At the HSE06 level, the (100) surface of CoNiInSb in P21 (14.6 Å film) shows a calculated bandgap energy of 0.00 eV.
According to HSE12s, a neutral Ag-site vacancy in monoclinic SrAg2RhF8 in P2/m, No. 10 (periodic cell with 36 atoms) has a net μ_spin per cell of 4 μ_B and a largest single-site spin moment (m_max) of 0.734 μ_B.
According to r2SCAN+SOC, a tetragonal Au2SiTe4(101) slab in I-42m, No. 121 (film thickness 15.6 Å) (remark: doubtful: it includes the strain energy of another functional's geometry) has a surface energy per unit area of 0.21 J/m2.
At the HSE06 level, a Tl substitutional on In (next to 4 In and 2 Se) in monoclinic In2Se (indium(I) selenide) in C2/m, No. 12 (1/16 substitution) shows a substitution energy of -0.08 eV.
According to r2SCAN, a Sb substitutional on As (site 3 of 4) in monoclinic In2Ga2Al3As7 in Cm, No. 8 (1/14 substitution) has an a of 7.121 Å, a cell parameter along the b axis of 28.93 Å, a lattice constant c of 4.116 Å, an average distance from the dopant site to its 4 nearest neighbors of 2.684 Å and a per-atom volume change ΔV/V_0 of 1.784 %.
According to r2SCAN, P substituting for Se in AgIn5S4Se4 in P-42m (1 in 8) has an a of 5.691 Å, a lattice constant c of 11.79 Å, an average distance from the dopant site to its 3 nearest neighbors of 2.463 Å and a per-atom volume change ΔV/V_0 of -1.138 %.
At the r2SCAN level, a tetragonal Ti2CoGa(110) slab in P4/mmm, No. 123 (film thickness 7.8 Å) shows an E_vac − E_F of 4.23 eV.
According to PBEsol, rhombohedral Co5Te6 in R-3, No. 148 has a density of states N(E) averaged over approximately E_F ± 0.4 eV of 0.782 states/eV per atom.
According to PBEsol, an Ag substitutional on Pd in C11b Ti2Pd (1/9 substitution) has a substitution energy of 1.44 eV.
According to PBEsol, a monoclinic V3Co7(100) slab in C2/m, No. 12 (film thickness 6.2 Å) (remark: doubtful) has a magnetic moment of 0.28 μB/atom.
According to HSE06, the (110) surface of tetragonal AlN (aluminum nitride) in P42/mnm, No. 136 (film thickness 9.4 Å) has a surface energy per unit area of 2.53 J/m2.
According to HSE06, monoclinic Zr3Co8Ni in Cm, No. 8 has a density of states N(E) averaged over approximately E_F ± 0.4 eV of 0.413 states/eV per atom, a spin polarization near the Fermi level of 7.72 % and a largest single-site spin moment (m_max) of 1.998 μ_B.
According to PBEsol, a neutral Sc-on-Ag antisite in La2ScAg in P4mm (32-atom cell, from the pure elements) has a formation energy E_f of 0.92 eV.
At the r2SCAN level, a neutral Cl-site vacancy (next to 2 Cl) in monoclinic Rb2AgCl7 in C2/m, No. 12 (periodic cell with 40 atoms) shows a mean radial shift ⟨Δr⟩ of the defect's first neighbours (negative if inward) of -0.263 Å and a max. displacement of host atoms of 0.415 Å.
According to N12, a monoclinic Mg3Ag2Ga9(100) slab in C2/m, No. 12 (film thickness 12.0 Å) (remark: doubtful: it includes the strain energy of another functional's geometry) has a surface energy per unit area of 0.87 J/m2.
According to PBEsol, Ni6SnSe2 in Cm has a density of states N(E) averaged over approximately E_F ± 0.4 eV of 0.724 states/eV per atom.
According to PET-OMAD-S (machine-learned potential), monoclinic Ag3Zn3Ga2 in C2/m, No. 12 (remark: doubtful: it relaxed to a cell whose proportions differ from the given one's by over 8%) has a G_VRH of 18.95 GPa, a Young's modulus E in the Hill approximation of 52.97 GPa, a Poisson's ratio (Voigt–Reuss–Hill average) of 0.398, a v_L (polycrystal) of 3.593 km/s, a polycrystalline transverse sound velocity of 1.480 km/s and a Debye temperature derived from elastic moduli of 198.6 K.
At the PBEsol level, cubic Nb3S in Pm-3n, No. 223 shows a volume of 15.6 Å³ per atom.
According to PBEsol, a trigonal ZrNb2CN2(10-10) slab in P-3m1, No. 164 (film thickness 5.5 Å) has a density of states N(E) averaged over approximately E_F ± 0.2 eV of 0.539 states/eV per atom.
According to HSE06, a Ni substitutional on Pt in rhombohedral PtPd2Ge4 in R-3m, No. 166 (1/4 substitution) has a density of states N(E) averaged over approximately E_F ± 0.4 eV of 0.308 states/eV per atom.
At the r2SCAN level, In5Ga3P8 in Cm shows an a of 7.022 Å, a cell parameter along the b axis of 4.055 Å and a lattice constant c of 26.70 Å.
According to SCAN, La4Pt4MgIn in P4/m (remark: doubtful: it includes the strain energy of another functional's geometry) has a formation enthalpy of -1.21 eV per atom.
At the HSE06 level, hexagonal NbW4CrN6 in P-6m2, No. 187 (remark: not the ground state) shows a density of states N(E) averaged over approximately E_F ± 0.4 eV of 0.347 states/eV per atom, a spin polarization near the Fermi level of 2.44 % and a largest single-site spin moment (m_max) of 3.361 μ_B.
According to r2SCAN, a Si substitutional on In in tetragonal Pd2InGa in P4/mmm, No. 123 (1/8 substitution) has a density of states N(E) averaged over approximately E_F ± 0.4 eV of 0.314 states/eV per atom.
At the r2SCAN level, a tetragonal ThAsS(100) slab in P4/nmm, No. 129 (film thickness 9.9 Å) shows an E_vac − E_F of 4.09 eV.
At the PET-OMat-S (machine-learned potential) level, orthorhombic Fe5Ag2Pt2Ni in Pmm2, No. 25 shows a volume of 13.3 Å³ per atom.
According to HSE06, monoclinic MgAlGaO4 in Cm, No. 8 has a calculated bandgap energy of 5.11 eV.
According to PBEsol, a N substitutional on O (site 1 of 9) in triclinic US2O9 in P-1, No. 2 (1/18 substitution) has a substitution energy of 4.81 eV.
At the WC level, monoclinic Na2ScSbS4 in P2/m, No. 10 shows a volume of 21.1 Å³ per atom.
At the r2SCAN level, a Zn substitutional on Ga (site 1 of 4) in monoclinic La2AgGa10 in C2/m, No. 12 (1/40 substitution) shows a density of states N(E) averaged over approximately E_F ± 0.4 eV of 0.267 states/eV per atom.
At the PBEsol level, a tetragonal CaPt2AlGe(100) slab in P4/nmm, No. 129 (film thickness 4.1 Å) (remark: doubtful) shows a density of states N(E) averaged over approximately E_F ± 0.2 eV of 0.446 states/eV per atom.
At the GAM level, Sc2AlInN4 in Pm shows an incompressibility of 135 GPa.